Calculated properties

Q: What does DFT-LDA give for Nb1 S8 Ti2 V1 (Pmmm, no. 47)?
A: The average volume per atom is 18.4 A^3/atom.

Task: estimate the GGA-PBE result for Cd1 Se2 Sn1 (R-3m, no. 166).
Answer: average volume per atom 25.8 A^3/atom